First-principles data

1. tetragonal NiYSi (P4/nmm): PET-OMat-S (machine-learned potential) shear modulus (VRH average) 51.55 GPa, isotropic Young's modulus in the Voigt–Reuss–Hill (VRH) scheme 131.5 GPa, elastic constant C11 170.5 GPa, elastic constant C12 43.09 GPa, elastic constant C13 76.80 GPa, elastic constant C33 145.3 GPa
2. HfZr3W4N4 (I4mm): MACE-MPA-0 (machine-learned potential) shear modulus (VRH average) 128.2 GPa, isotropic Young's modulus in the Voigt–Reuss–Hill (VRH) scheme 336.9 GPa, elastic constant C11 517.5 GPa, elastic constant C12 169.8 GPa, elastic constant C13 205.4 GPa, elastic constant C33 525.8 GPa
3. cubic Ga2Fe (Fm-3m): PET-OMat-S (machine-learned potential) (remark: not the ground state) shear modulus (VRH average) 12.57 GPa, isotropic Young's modulus in the Voigt–Reuss–Hill (VRH) scheme 35.17 GPa, highest Gamma-point phonon wavenumber of the calculated cell 241.7 cm^-1, Hill-averaged Poisson ratio 0.399, polycrystalline longitudinal elastic wave velocity v_l 3.301 km/s, transverse acoustic velocity v_T in polycrystalline form 1.355 km/s
4. tetragonal InZnBa4 (P4/mmm): PET-MAD-S 1.6 (machine-learned potential) shear modulus (VRH average) 9.05 GPa, isotropic Young's modulus in the Voigt–Reuss–Hill (VRH) scheme 22.34 GPa, elastic constant C11 30.36 GPa, elastic constant C12 5.20 GPa, elastic constant C13 9.93 GPa, elastic constant C33 17.65 GPa